Calculated properties

In + Hg system (two neutral atoms in free space), CM-frame energies, classical scattering off the repulsive wall of the lowest electronic state found by scalar-relativistic LDA (remark: not checked against measurements) → momentum-transfer cross section at 100 eV 5.81 Å², momentum-transfer cross section at 300 eV 3.82 Å², momentum-transfer cross section at 1000 eV 2.20 Å², momentum-transfer cross section at 3000 eV 1.24 Å²